Simulation summary

| Crystal | Symmetry | Method | Formation energy [eV atom⁻¹] |
|---|---|---|---|
| BiInSe | Pnma | hybrid DFT (HSE06) | -0.43 |
| pyrochlore Y2Mn2O7 | - | DFT (r2SCAN) | -2.95 |
| orthorhombic MnCoSi | - | DFT (r2SCAN) | -0.46 |
| Ge2Se3 | R-3m | optB86b-vdW | -0.21 |
| MgBeSi2P4 | I-42m | r²SCAN+rVV10 | -0.41 |
| Sc5AsSe4 | Immm | DFT (PBEsol) | -1.65 |
| BeCN2 | I-4m2 | r²SCAN+rVV10 | -0.57 |
| Cu8Ga7OsO16 | P1 | DFT (r2SCAN) | -1.19 |